First-principles data

[r²SCAN+rVV10] Pca21 HfO2 (110) on Pm-3m BaSnO3 (110): work of separation W_sep = 2.25 J/m^2, minimum interfacial distance = 1.98 Å, interfacial dipole = -0.49 eV
[hybrid DFT (HSE06)] P-4m2 InGaAs2 (100) [zincblende (110)] on top of F-43m ZnSe (110) (remark: not checked against measurements): valence band lineup (InGaAs2 measured from ZnSe) = 1.11 eV, conduction band lineup (InGaAs2 measured from ZnSe) = -0.65 eV
[r²SCAN+rVV10] NiGe (011)/V (110) interface (remark: this method failed its lab check): work of separation W_sep = 3.79 J/m^2, work of adhesion (capped at twice the metal surface energy) = 3.79 J/m^2, Young–Dupré contact angle = 73 degrees
[r²SCAN+rVV10 with HSE06 band edges] antimonene/WS2 bilayer (remark: this method failed a lab check: barrier for holes): valence band lineup (WS2 measured from antimonene) = -0.952 eV
[r²SCAN with HSE06 band edges] PdZr on top of a-HfO2 (remark: a learned potential made the glass; doubtful): hole injection barrier = 4.371 eV
[r²SCAN+rVV10 with dielectric-dependent hybrid r²SCAN band edges] F-43m ZnS (110) on top of P-4m2 Si3Ge (112) [diamond structure (110)] (remark: not checked against measurements): valence band lineup (ZnS measured from Si3Ge) = -2.19 eV, conduction band lineup (ZnS measured from Si3Ge) = 0.97 eV
[r²SCAN+rVV10 with HSE06 band edges] RuO2 (110)–PtSe2 monolayer interface (remark: this method failed a lab check: a barrier's change between two contacts, against spectra): electron injection barrier = 1.166 eV, hole injection barrier = 0.575 eV
[r²SCAN+rVV10 with HSE06 band edges] R-3m CaGa2As2 (11-20) on top of P-4m2 AlGaAs2 (100) [zincblende (110)]: valence band lineup (CaGa2As2 measured from AlGaAs2) = 1.36 eV, conduction band lineup (CaGa2As2 measured from AlGaAs2) = 0.01 eV
[DFT (r2SCAN)] crystalline Nb3AlN4 on top of a-Al2O3 (remark: a learned potential made the glass; this method failed its lab check): EWF = 4.135 eV
[r²SCAN+rVV10] P4/nmm LaOF(100) on Im-3m Ta(110) (remark: an idealized interface; this method failed its lab check): frozen-ion inverse interfacial capacitance = -1.9 m²/F, interface contribution to EOT (frozen ions) = -0.6 Å
[DFT (r2SCAN)] crystalline TaWC2 on top of a-ZrO2, interfacial oxygen 7 nm⁻² (remark: a learned potential made the glass; this method failed its lab check): EWF = 4.029 eV
[a dielectric-dependent hybrid with spin–orbit coupling] Ca0.5Pb0.5TiO3/KTa0.75Nb0.25O3 on Ca0.5Pb0.5TiO3(001) (remark: this method failed a lab check: barrier for electrons): conduction band lineup (KTa0.75Nb0.25O3 measured from Ca0.5Pb0.5TiO3) = -0.283 eV
[r²SCAN+rVV10] Fm-3m Mg2Si (111) on F-43m VFeSb (110): work of separation W_sep = 1.65 J/m^2, minimum interfacial distance = 2.44 Å, interfacial dipole = -0.95 eV
[r²SCAN+rVV10] P6/mmm YSi2 (11-20) on Fm-3m HfO2 (111): minimum interfacial distance = 2.12 Å, interfacial dipole = 0.12 eV
[r²SCAN+rVV10] Fm-3m CaSe(100) on Pm-3m BaZrO3(100): work of separation W_sep = 1.35 J/m^2, minimum interfacial distance = 2.71 Å, interfacial dipole = 0.87 eV
[r²SCAN+rVV10] I41/amd Zr9S2 (001) on P2/c ScTaO4 (010): minimum interfacial distance = 2.18 Å, interfacial dipole = 0.20 eV
[r²SCAN+rVV10] Fd-3m La2Zr2O7(110) on Fm-3m Rh(110) (remark: this method missed its lab check): high-frequency relative permittivity ε_∞ of the film normal to the interface = 4.48
[r²SCAN+rVV10 with HSE06 band edges] I-42d ZnGeAs2(101) on I-42d MgSiAs2(101), fit 2 (remark: not checked against measurements): valence band lineup (ZnGeAs2 measured from MgSiAs2) = 0.69 eV, conduction band lineup (ZnGeAs2 measured from MgSiAs2) = -0.04 eV
[r²SCAN+rVV10] P6/mmm LaGa2 (0001) on Pca21 ZrO2 (100): minimum interfacial distance = 2.25 Å, interfacial dipole = -0.45 eV
[HSE06 with spin–orbit coupling] SiGe (Ge fraction 0.15625)/Si0.875Ge0.03125Sn0.09375 interface on a (001) Si substrate: conduction band lineup (Si0.875Ge0.03125Sn0.09375 measured from Si0.84375Ge0.15625) = -0.061 eV, valence band lineup (Si0.84375Ge0.15625 measured from Si0.875Ge0.03125Sn0.09375) = -0.262 eV, calculated E_g(Si0.84375Ge0.15625) = 1.001 eV, calculated E_g(Si0.875Ge0.03125Sn0.09375) = 0.678 eV
[r²SCAN+rVV10] Bi2Se3/GeSe bilayer (remark: unreliable, as it has next to no gap): interlayer binding energy per unit area = 17.58 meV/Å², interfacial distance = 3.248 Å, interfacial dipole = 0.088 eV
[r²SCAN+rVV10] Rh(001) on YF3(111) (β-YF3 structure): film–substrate separation = 2.12 Å
[HSE06 with spin–orbit coupling] Al0.3125Ga0.6875As0.75P0.25/In0.5Al0.5As0.1875P0.8125 interface on a (001) GaAs substrate: conduction band lineup (In0.5Al0.5As0.1875P0.8125 measured from Al0.3125Ga0.6875As0.75P0.25) = -0.116 eV, valence band lineup (Al0.3125Ga0.6875As0.75P0.25 measured from In0.5Al0.5As0.1875P0.8125) = 0.362 eV, calculated E_g(Al0.3125Ga0.6875As0.75P0.25) = 1.880 eV, calculated E_g(In0.5Al0.5As0.1875P0.8125) = 2.126 eV
[r²SCAN with HSE06 band edges] Ti2Pd3/CdSe (10-10) (remark: this method failed its lab check): electron injection barrier = -0.10 eV, hole injection barrier = 1.52 eV